Computed values

compound; space group; case; theory; result
SnCdGe2P3As; P1; -; MS-B86bl; "power reflection coefficient at 589 nm 42.30 %; refractive index at 589 nm 4.002; k (589 nm) 1.650; refractive index at 193 nm 1.178; k (193 nm) 2.472"
Ti4N5; I4/m; under +5.4% shear between [110] and [001]; r2SCAN; "power reflection coefficient at 589 nm 39.82 %; refractive index at 589 nm 3.553; refractive index at 193 nm 2.161; k (193 nm) 1.973"
MoTa2Ge2Si4; C2; at 6 GPa; LAK; "power reflection coefficient at 589 nm 51.12 %; refractive index at 589 nm 4.971; k (589 nm) 2.243; refractive index at 193 nm 2.274; k (193 nm) 3.345"
InTaP2O8; C2/m; -; HSE06+BSE; "power reflection coefficient at 589 nm 10.60 %; refractive index at 589 nm 1.965"
Al2Mo3; P4/mbm; at 10 GPa; MS-PBEl; "power reflection coefficient at 589 nm 46.57 %; refractive index at 589 nm 3.687; k (589 nm) 2.374; refractive index at 193 nm 1.504; k (193 nm) 1.831"
Pd4YCaSi2P2; P4mm; -; SCAN; "power reflection coefficient at 589 nm 44.04 %; refractive index at 589 nm 2.449; k (589 nm) 2.368; refractive index at 193 nm 1.884; k (193 nm) 1.599"
ordered Ba0.5Sr0.5Co2P4; P4/mmm; -; r2SCAN; "power reflection coefficient at 589 nm 44.58 %; refractive index at 589 nm 3.032; k (589 nm) 2.372; refractive index at 193 nm 2.044; k (193 nm) 1.707"
LiRuS3; R-3; -; rVV10; "power reflection coefficient at 589 nm 29.61 %; refractive index at 589 nm 1.940; k (589 nm) 1.543; refractive index at 193 nm 1.642; k (193 nm) 1.121"